- tetragonal InNi2Ti2 [P42/mnm, No. 136]: r2SCAN formation energy per atom -0.44 eV atom⁻¹